Computed values

Q: What does r²SCAN give for a Ga atom (bonded to 4 O; 2.94 Å from the defect) at interstitial H (charge -1; as a hydroxyl; nearest metals Zn at 2.3 Å, Ga at 2.5 Å, Zn at 2.8 Å, Ga at 2.9 Å and Ga at 3.2 Å) in amorphous InGaZnO4 (remark: such values missed their lab check; a learned potential made the glass; it may ionize in a larger cell; metals trap two of the electrons, and in HSE06 such forms are almost never as stable as charge +1; includes a lasting rearrangement of the glass)?
A: The quadrupole coupling C_Q of ⁷¹Ga is -13.4 MHz and the field-gradient asymmetry η is 0.67.